Computed values

When Ru-doped 2H-MoS<sub>2</sub> (P63/mmc) with 4.17% of Mo sites substituted (7.7×10²⁰ cm⁻³) (bulk layered crystal, periodic neutral dopants, undoped r2SCAN+rVV10 lattice, site symmetry mm2, no SOC) is calculated with TASK on r²SCAN+rVV10 geometries (remark: not checked against measurements; another form is close in energy, and other methods may prefer it), the energy of the conduction valley at K relative to the valley between Γ and K (undoped host) is -0.071 eV and the change on doping in the energy of the conduction valley at K relative to the valley between Γ and K is -0.100 eV.